DFT results

| formula | symmetry | system | theory | remark | result |
|---|---|---|---|---|---|
| non-crystalline In–Ga–Zn oxide with [In]:[Ga]:[Zn] = 2:3:1 | - | O vacancy (charge +1; the missing O was bonded to 2 In and 1 Ga; nearest metals Ga at 1.8 Å, In at 2.5 Å, In at 2.5 Å, Zn at 2.9 Å and Ga at 3.0 Å) | HSE06 | not checked against measurements; a learned potential made the glass; it may ionize in a larger cell | E(q) − [E(q+1) + E(q−1)]/2 (positive means charge state q is never stable) 0.56 eV |
| hydroxylated monoclinic HfO₂(-111) surface (2.3 terminal OH/nm², 2.3 bridging OH/nm²) | - | N atom (bonded to 2 C and Hf; accepting an H bond from O; one of 2 alike) of intact adsorbed HfCp(NMe2)3, coverage 0.76 per nm² | r²SCAN ΔSCF on r²SCAN+rVV10 geometries | its lab check passed, but had no case like this | N 1s binding energy (referenced to the vacuum level of the adsorbate-free surface, calibrated to one measured line) 403.13 eV |
| non-crystalline In–Ga–Zn oxide with [In]:[Ga]:[Zn] = 1:3:2 | - | Zn atom (bonded to 4 O; 3.02 Å from the defect) at an O vacancy (charge +2; the missing O was bonded to 1 In, 1 Ga and 1 Zn; nearest metals In at 2.2 Å, Ga at 2.5 Å, Zn at 2.7 Å, Zn at 3.0 Å and Ga at 3.8 Å) | r2SCAN | not checked against measurements; a learned potential made the glass; includes a lasting rearrangement of the glass; without the cell's charged background, about 0.2 eV higher per unit of positive charge; with the core hole its sign may differ | initial-state Zn 1s core-level binding energy shift relative to the Zn average in the defect-free film 0.47 eV; initial-state Zn 1s core-level binding energy shift relative to the same atom in the defect-free structure 0.18 eV |
| epitaxial Al₀.₂₅Ga₀.₇₅N on GaN(0001) with no misfit strain relaxation | - | N atom (bonded to 1 H at 1.01 Å and 3 Ga at 1.95 Å; bonded to the added H; 3.7 Å into the Al0.25Ga0.75N from the interface at the Ga face (0001) of GaN) at interstitial H (charge +1; 2.7 Å into the Al0.25Ga0.75N from the interface at the Ga face (0001) of GaN) in a stack | HSE06 ΔSCF | atoms' shifts narrowly missed their lab check; one small model of the interface; the alloy is an ordered stand-in | N 1s binding energy shift with respect to the same atom without the defect 1.26 eV |
| aqueous Si(OSiH₃)(NH₂)₂-NHSiH₃ + H₃PO₄ reaction (Si–N cleavage, silicon oxynitride cluster model) | - | 3 further explicit waters, etchant at 1 mol/L, associative path | LC-ωPBE-D3(BJ)/SMD//B3LYP-D4 | this method missed its lab check | Gibbs free energy change for forming the third intermediate (adduct) from the isolated reactants at 25 °C -51.7 kJ/mol; fourth transition-state free energy with respect to infinitely separated reactants (hydrogen transfer, 25 °C) -25.1 kJ/mol; relative Gibbs energy of intermediate 4 (adduct, 25 °C, separated reactants taken as zero) -69.8 kJ/mol; ΔG of TS5 (Si–N cleavage) vs. separated reactants at 25 °C -30.1 kJ/mol; Gibbs free energy of the product complex relative to the separated reactants at 25 °C -37.2 kJ/mol |
| SiO₂/GaN(1-100) interface with a nearby oxygen vacancy | - | 4.3 Å into the amorphous SiO2 from interface 2, at a site bonded to 2 Si | TASK | one site in one model; a metastable level in HSE06; not converged with the cell's size; the same calculation in HSE06 missed its lab check | defect transition level (+2/+1) above EV of GaN 2.25 eV |
| Ni13Ga9 | C2/m | r2SCAN structure, axes b < c < a | r2SCAN | - | resistivity scaling figure of merit ρλ (constant-λ approximation, from orientation-averaged σ) 16.8 ×10⁻¹⁶ Ω m² |
| scission of surface-bound CCHCO into surface-bound CHC and CO on Rh(211) | - | - | harmonic transition-state theory on rev-vdW-DF2 | this method missed its lab check on barriers | decadic logarithm of the forward rate coefficient in s⁻¹ at 200 °C 9.3; decadic logarithm of the forward rate coefficient in s⁻¹ at 300 °C 10.0; decadic logarithm of the forward rate coefficient in s⁻¹ at 400 °C 10.5; log₁₀(k_−1/s⁻¹), reverse step, per site with θ = 1 for each reacting adsorbate, T = 300 °C -0.3 |
| perovskite SrTiO3 with 1 Mg for Ti and 2 Ta for Ti in 8 formula units | - | lowest arrangement found, stress-free, space group P1, pseudocubic axes a ≤ b ≤ c, single domain at 0 K and fixed strain | r²SCAN+rVV10 with PBEsol's Born charges and ε∞ | this method missed its lab check; a very soft mode makes the permittivity uncertain along one axis; the cell is polar, so this may be a frozen ferroelectric's response; its symmetry isn't settled; omits the quantum motion that keeps real SrTiO3 non-polar | mean static dielectric constant ε0 264; static k-value in the a direction 359; static dielectric constant along b 375; static dielectric constant along c 56.6 |
| La-doped polar orthorhombic HfO₂ (Pca2₁) with La on 6.25% of cation sites and charge-compensating vacancies on 1.56% of O sites | - | (001) film at +1% biaxial strain, one quasi-random Hf30La2O63 cell, single domain, axis 1 the long one and 3 along the polarization as counted from fluorite | r²SCAN+rVV10 | not checked against measurements | e33 piezoelectric coefficient -1.74 C m⁻²; e31 piezoelectric coefficient -2.20 C m⁻²; e32 piezoelectric coefficient -1.65 C m⁻²; e15 piezoelectric coefficient -0.48 C m⁻²; e24 piezoelectric coefficient 0.48 C m⁻² |
| wurtzite CoO(0001) with 5.7 bridging OH per nm² (a model of cobalt's native oxide) | - | reaction HfCl4 → HfCl3* + Cl* at a full inhibitor layer of acetylacetone (enol) (bound by Hacac + OH* → C5H7O2* + H2O; 2.8 per nm²), 1.40 nm² cell | r²SCAN+rVV10 | not checked against measurements; other bonds change too | E(adsorbed products) − E(separated reactants) -2.55 eV |
| AlH(CH₃)₂ on Al/Ni-terminated NiAl(110) with 8.5 preadsorbed CO per nm² | - | 0.94 nm² cell | optB88-vdW//rev-vdW-DF2 | the same calculation in rev-vdW-DF2 missed its lab check on clean surfaces; it binds differently on the clean surface | ΔE_ads relative to the clean surface (positive = weaker adsorption) 0.69 eV |
| Cu | Fm-3m | I hopping between interstitial positions, at rest I takes a site of Cu and pushes that atom out, under 1 bar of I2, as if the solution stayed dilute and no compound formed | PBEsol + harmonic transition-state theory on rescaled r²SCAN geometries and vibrations | not checked against measurements; the small cell strains the interstitial, raising its energy; the small cell strains the saddle, raising its energy | common logarithm of the permeability coefficient in atoms per metre per second at 100 °C -76.2; common logarithm of the permeability coefficient in atoms per metre per second at 400 °C -34.2; common logarithm of the permeability coefficient in atoms per metre per second at 800 °C -14.7 |
| gaseous WOCl3⁻ | - | triplet, anion of: trichlorooxotungsten | r²SCAN-D4//ωB97X-D3(BJ) | the singlet is spin-contaminated, so the true gap is probably about twice this | singlet–triplet electronic energy gap (ES − ET) 0.19 eV |
| 2H-WSe2 | P63/mmc | Ag on W's site | r²SCAN+rVV10 | - | Ag–Se nearest-neighbour bond length for charge 0 2.56 angstrom; magnitude of the Ag displacement from its lattice site for defect charge 0 0.45 angstrom; Ag–Se nearest-neighbour bond length for charge -1 2.58 angstrom; magnitude of the Ag displacement from its lattice site for defect charge -1 0.39 angstrom |
| aqueous reaction H2SO4 + Si(OH)3(OSiF(OH)2) → SiF(OH)2(OS(O)2(OH)) + Si(OH)4 | - | undissociated molecules at 1 mol/L in pure water, no explicit solvent | PBE0-D3(BJ)/SMD//B3LYP-D4 | checked against only a few measurements | ΔrG(25 °C) 27.9 kJ/mol |
| first intermediate in the aqueous cleavage of the Si-N bond of SiF3-NH2 (a cluster model of silicon nitride) by water | - | 3 further explicit waters, in pure water, associative path; at this point: adduct | ωB97M-V/SMD//B3LYP-D4 | - | Si-N Wiberg bond order (bond to the leaving group) 0.79; q_IAO(central Si) 1.99 e; charge of the departing N atom in the intrinsic atomic orbital basis -1.03 e; Si–O Wiberg index for the newly created bond 0.42 |
| dissociation of adsorbed TiNCl₃ into adsorbed TiCl₃ and adsorbed N on the N/Ti-terminated (100) surface of TiN | - | - | harmonic transition-state theory on r²SCAN+rVV10//rev-vdW-DF2 | the same calculation in rev-vdW-DF2 missed its lab check on barriers | decadic logarithm of the forward rate coefficient in s⁻¹ at 200 °C -16.1; decadic logarithm of the forward rate coefficient in s⁻¹ at 300 °C -11.0; decadic logarithm of the forward rate coefficient in s⁻¹ at 400 °C -7.4; log₁₀(k_−1/s⁻¹), reverse step, per site with θ = 1 for each reacting adsorbate, T = 300 °C 11.4 |
| PH₃(ads) → PH₂(ads) + H(ads) on Si-terminated IrSi(011) (axes b < a < c) | - | - | rev-vdW-DF2 | the saddle has no imaginary mode on a rigid slab | stretched P-H bond length in the TS geometry (bond breaking) 1.54 angstrom; net charge on the adsorbate at the saddle point (Bader partitioning) 0.25 e; ΔE_ZPE‡ for the forward reaction -0.06 eV |
| amorphous SiO₂ with 4.1 OH groups per square nanometer | - | reaction O-H* + SiMe3(OEt) → O-SiMe2(OEt)* + CH4 (first ligand exchange), 1.45 nm² cell | ωB97M-V//r²SCAN+rVV10 | r2SCAN+rVV10 missed its lab check on barriers; a higher saddle may lie on the way; one patch of a glass that a learned potential made; the saddle covers only part of the step | Ea from the adsorbed state 1.89 eV; energy of the transition state above the separated reactants 0.79 eV; Ea,rev (from adsorbed products) 2.65 eV; overall energy barrier including desorption (largest rise from any state to a later one) 1.89 eV |
| amorphous Ta₂O₅ network | - | reaction Ta-O + HF → Ta-F + H-O of one molecule with one Ta-O bond, at one 2.07 Å bond picked as typical, with the attacked Ta bonded to 6 O, and the leaving O to 3 Ta at angles of 106° and 106° to the bond | rev-vdW-DF2 on r²SCAN+rVV10 geometries | not checked against measurements; a learned potential made the glass; the search is unsure in glasses with a metal | energy of the unreacted molecule adjacent to the bond vs. the isolated molecule and guest-free glass -0.10 eV |
| amorphous InGaZnO4 of low density (4.75 g/cm³) | - | In atom (bonded to 6 O; 2.02 Å from the defect) at an O vacancy (charge +2; the missing O was bonded to 1 In and 3 Zn; nearest metals In at 2.0 Å, Zn at 2.0 Å, Zn at 2.3 Å, Zn at 3.1 Å and Zn at 3.2 Å) | LAK on r²SCAN geometries | such values missed their lab check, which had only other elements; a learned potential made the glass | ¹¹⁵In NMR quadrupolar coupling parameter C_Q 208 MHz |
| AlCl3 adsorbed on AlN(0001), with three F for every four top Al atoms | - | coverage 1.00 per nm², intact | r²SCAN+rVV10 | partly dissociated, with a bond stretched by over 18%; the slab has an unscreened polarization field; at best metastable, as a reacted form is lower in r2SCAN+rVV10; a bond of the surface opens | surface distortion energy 2.00 eV; adsorbate deformation energy 2.39 eV; adsorbate-surface interaction energy E_int at the adsorbed geometry -8.18 eV; nonlocal vdW term of the adsorption energy -0.40 eV; ΔZPE_ads 0.05 eV; largest harmonic wavenumber of the adsorbed species 700 cm-1 |
| non-crystalline In–Ga–Zn oxide with [In]:[Ga]:[Zn] = 10:1:1 | - | In atom (bonded to 5 O; 2.63 Å from the defect) at an O vacancy holding one H (charge -1; as H on metal; the missing O was bonded to 4 In; nearest metals In at 2.2 Å, In at 2.4 Å, In at 2.5 Å, In at 2.6 Å and In at 2.6 Å) | r2SCAN | not checked against measurements; a learned potential made the glass; it may ionize in a larger cell; metals trap two of the electrons, and in HSE06 such forms are almost never as stable as charge +1; without the cell's charged background, about 0.2 eV higher per unit of positive charge; with the core hole its sign may differ | initial-state In 1s core-level binding energy shift relative to the In average in the defect-free film 0.14 eV; initial-state In 1s core-level binding energy shift relative to the same atom in the defect-free structure 0.10 eV |